When Hf2RuB2 in P4/mbm is calculated with DFT-r2SCAN, the electrons per atom (filled shells, Hf 5d) is 2.9, the band centre from the Fermi level (filled shells, Hf 5d) is -3.20 eV, the electrons per atom (filled shells, Ru 4d) is 7.2, the band centre from the Fermi level (filled shells, Ru 4d) is -2.99 eV, the electrons per atom (filled shells, B 2p) is 2.6 and the band centre from the Fermi level (filled shells, B 2p) is -3.40 eV.
We ran DFT-r2SCAN on BaZnC$_{2}$N$_{4}$ in Pbca and found that its electrons per atom (filled shells, N 2p) is 4.2 and its band centre from the valence band top (filled shells, N 2p) is -3.18 eV.
We ran DFT-r2SCAN on ZrRbCsO$_{3}$ in C2/c and found that its electrons per atom (filled shells, Cs 5p) is 5.9, its band centre from the valence band top (filled shells, Cs 5p) is -7.59 eV, its electrons per atom (filled shells, Rb 4p) is 6.0, its band centre from the valence band top (filled shells, Rb 4p) is -9.34 eV, its electrons per atom (filled shells, Zr 4d) is 1.9 and its band centre from the valence band top (filled shells, Zr 4d) is -2.04 eV.
When Ba2PdPt3Zn4 in P-4m2 is calculated with DFT-r2SCAN, the electrons per atom (filled shells, Ba 5p) is 6.0, the band centre from the Fermi level (filled shells, Ba 5p) is -13.40 eV, the electrons per atom (filled shells, Pd 4d) is 9.6, the band centre from the Fermi level (filled shells, Pd 4d) is -2.90 eV, the electrons per atom (filled shells, Pt 5d) is 9.4 and the band centre from the Fermi level (filled shells, Pt 5d) is -2.97 eV.
When C$_{32}$H$_{16}$Cl$_{2}$N$_{8}$Sn in P-1 is calculated with r2SCAN+rVV10, the electrons per atom (filled shells, Sn 5s) is 0.8, the band centre from the valence band top (filled shells, Sn 5s) is -9.63 eV, the electrons per atom (filled shells, Sn 5p) is 1.2, the band centre from the valence band top (filled shells, Sn 5p) is -5.54 eV, the electrons per atom (filled shells, C 2p) is 2.7 and the band centre from the valence band top (filled shells, C 2p) is -5.58 eV.
When MnPo$_{2}$O$_{6}$ in P2$_{1}$/c is calculated with r2SCAN+U, the electrons per atom (filled shells, Mn 3d) is 4.8, the band centre from the valence band top (filled shells, Mn 3d) is -3.75 eV, the electrons per atom (filled shells, Po 6p) is 1.7, the band centre from the valence band top (filled shells, Po 6p) is -4.09 eV, the electrons per atom (filled shells, O 2p) is 4.9 and the band centre from the valence band top (filled shells, O 2p) is -2.48 eV.
We ran DFT-r2SCAN on Rh$_{4}$NiFe in Pmmm and found that its electrons per atom (filled shells, Fe 3d) is 6.5, its band centre from the Fermi level (filled shells, Fe 3d) is -3.52 eV, its electrons per atom (filled shells, Ni 3d) is 8.7, its band centre from the Fermi level (filled shells, Ni 3d) is -1.92 eV, its electrons per atom (filled shells, Rh 4d) is 8.2 and its band centre from the Fermi level (filled shells, Rh 4d) is -3.08 eV.
When VPaRbO$_{4}$ in Imma is calculated with r2SCAN+U, the electrons per atom (filled shells, V 3d) is 3.4, the band centre from the valence band top (filled shells, V 3d) is -0.98 eV, the electrons per atom (filled shells, O 2p) is 4.8 and the band centre from the valence band top (filled shells, O 2p) is -4.01 eV.